hexagonal LaAuPb (space group P6<sub>3</sub>mc) by DFT (PBEsol) => density 11.43 g/cm³, mean distance to the nearest neighbour 2.973 Å, lattice constant a 4.843 Å, lattice constant c 7.771 Å, mean distance from the Pb site to its 3 nearest neighbours 2.894 Å
Zr4V5 (space group I4/mmm) by r²SCAN+D3(BJ) => magnetic moment 0.99 μB/atom